Cu diffusion along the Σ11 (113)[1-10] symmetric tilt grain boundary in fcc Ir; RPBE (remark: the same calculation in r2SCAN missed its lab check); energy of Cu in the substitutional position above its ground-state configuration there: 0.00 eV; ΔE(Cu_Ir–V_Ir) vs. the lowest-energy Cu configuration there: 1.29 eV
Cu diffusion along the coincidence interface of Ru(0001) with TiN(001), matched at 16:11 surface cells, rotated by 4.3°, TiN strained by 3.1% and -0.2%; r2SCAN meta-GGA (remark: this method missed its lab check; an idealized interface); energy of Cu in the substitutional position above its ground-state configuration there: 0.00 eV; ΔE(Cu_Ru–V_Ru) vs. the lowest-energy Cu configuration there: 0.46 eV